Calculated properties

We ran HSE06+D3 on AgIn2LiTe4 [I-4] and found that its E_f is -0.51 eV per atom.